{"compound": "ordered Sn₀.₂₅Ge₀.₇₅O₂", "space_group": "C2/m", "system": "+1% biaxial strain in (001), no Poisson relaxation", "method": "GGA-PBE", "calculated band gap [eV]": 0.6}
{"compound": "Ta₄CN", "space_group": "P312", "system": "(112̄0) plane strained biaxially by +1.6%", "method": "PW91", "calculated band gap [eV]": 0.0}
{"compound": "SrZrNi₄P₄", "space_group": "C2/m", "system": "at a pressure of 9 GPa", "method": "GGA-PBEsol", "calculated band gap [eV]": 0.0}
{"compound": "Hf₃Ti₂NbN₆", "space_group": "Amm2", "system": "+3.38% [001]/[010] shear strain", "method": "GGA-PBE", "calculated band gap [eV]": 0.0}